HSE06-D3(BJ)//r²SCAN+rVV10 predicts that the etch step (*O)3Si(OH) + COF2(g) → (*O)3SiF + COF(OH)(g) (COF2 replacing OH) on a-SiO$_2$ surface, OH coverage 4.1 nm⁻² (Si site with initial Si–O bond lengths of 1.59, 1.61, 1.64 and 1.65 Å, cell area 1.45 nm²) (remark: r2SCAN+rVV10 missed its lab check on barriers; one patch of a glass that a learned potential made; one site of one small amorphous model; the surface is metastable, as it has a lower form) has an activation barrier (from the adsorbed state) of 1.50 eV, a transition-state energy (relative to the separated reactants) of 1.07 eV and a reverse barrier (from the adsorbed products) of 2.14 eV.